First-principles data

Task: estimate the HSE06 result for CsRbCd2SbAs (space group No. 1).
Answer: energy relative to the Imm2 order 0.666 meV/atom

Task: estimate the HSE06 result for Hg3S2Te (space group No. 8) (remark: doubtful: it includes the strain energy of another functional's geometry).
Answer: energy relative to the Imm2 order 0.004 meV/atom

Task: estimate the r²SCAN result for LaYAl2O6 (space group Pmma) (Pmma order with 33% unlike pairs).
Answer: energy relative to the Imm2 order -0.525 meV/atom

Q: What does TPSS give for TiMoTaC3 (space group C2/m) (remark: doubtful: it includes the strain energy of another functional's geometry)?
A: The energy relative to the Imm2 order is 2.848 meV/atom.

Q: What does HSE06 give for Rb2PdSSe (space group No. 12) (C2/m order with 50% unlike pairs)?
A: The energy relative to the Imm2 order is -0.637 meV/atom.

Task: estimate the HSE06 result for Cd3S2Te (space group No. 9).
Answer: energy relative to the Imm2 order -1.504 meV/atom

Q: What does optB88-vdW give for CsBH2F2 (space group No. 1) (remark: doubtful: it includes the strain energy of another functional's geometry)?
A: The energy relative to the Imm2 order is -16.50 meV/atom.

Task: estimate the AM05 result for Cu2SiSe3 (space group No. 8) (Cm order with 50% unlike pairs) (remark: doubtful: it includes the strain energy of another functional's geometry).
Answer: energy relative to the Imm2 order 90.09 meV/atom

Q: What does HSE06 give for Ti4MoGeSi2 (space group No. 65) (remark: doubtful: it includes the strain energy of another functional's geometry)?
A: The energy relative to the Imm2 order is -68.93 meV/atom.

Task: estimate the BEEF-vdW result for Sn3SSeTe (space group No. 12) (C2 order with 57% unlike pairs) (remark: doubtful: it includes the strain energy of another functional's geometry).
Answer: energy relative to the Imm2 order 0.521 meV/atom

Task: estimate the SOGGA result for Pb2CdS2Se (space group C2) (remark: doubtful: it includes the strain energy of another functional's geometry).
Answer: energy relative to the Imm2 order 1.010 meV/atom

Task: estimate the HSE06 result for ordered PbSe0.75Te0.25 (space group No. 13) (remark: doubtful: it includes the strain energy of another functional's geometry).
Answer: energy relative to the Imm2 order -7.296 meV/atom

Task: estimate the HSE06 result for MgCd2Zn2O5 (space group P1) (Cm order).
Answer: energy relative to the Imm2 order 6.576 meV/atom

Q: What does HSE06 give for Li2SnTe3 (space group Cc)?
A: The energy relative to the Imm2 order is -4.519 meV/atom.

Task: estimate the HISS result for Sr4MgZn3Ge4 (strontium magnesium zinc germanide) (space group No. 15) (remark: doubtful: it includes the strain energy of another functional's geometry).
Answer: energy relative to the Imm2 order -1.277 meV/atom

Task: estimate the mBEEF result for ordered W0.75Mo0.25N (space group No. 42) (remark: doubtful: it includes the strain energy of another functional's geometry).
Answer: energy relative to the Imm2 order 1.051 meV/atom

Task: estimate the PET-OMat-S (machine-learned potential) result for NbVN2 (niobium vanadium nitride) (space group No. 187).
Answer: energy relative to the Imm2 order 17.77 meV/atom

Task: estimate the HSE06 result for SrMg2Ti2O7 (strontium magnesium titanium oxide) (space group No. 1) (Cm order with 67% unlike pairs).
Answer: energy relative to the Imm2 order 126.0 meV/atom

Task: estimate the HSE12s result for HfNbCrN3 (space group C2/m) (remark: not the ground state; doubtful: it includes the strain energy of another functional's geometry).
Answer: energy relative to the Imm2 order -33.94 meV/atom

Task: estimate the HSE12s+SOC result for the Ba-Sr-Ca-Zn compound Ba5Sr3Ca2Zn2 (space group No. 107) (I4mm order with 53% unlike pairs) (remark: doubtful: it includes the strain energy of another functional's geometry).
Answer: energy relative to the Imm2 order 11.67 meV/atom

Task: estimate the HSE06 result for La4Pt2Pd2As3P (space group C2) (remark: doubtful: it includes the strain energy of another functional's geometry).
Answer: energy relative to the Imm2 order -5.951 meV/atom

Q: What does B1WC give for RbKMg2BiSb (space group No. 39) (remark: doubtful: it includes the strain energy of another functional's geometry)?
A: The energy relative to the Imm2 order is -0.085 meV/atom.

Task: estimate the WC result for Li2GeTe3 (space group Cm) (Cm order) (remark: doubtful: it includes the strain energy of another functional's geometry).
Answer: energy relative to the Imm2 order 5.032 meV/atom

Q: What does LC-ωPBE give for SnSc2Se2Te2 (space group No. 1) (remark: doubtful: it includes the strain energy of another functional's geometry)?
A: The energy relative to the Imm2 order is -5.116 meV/atom.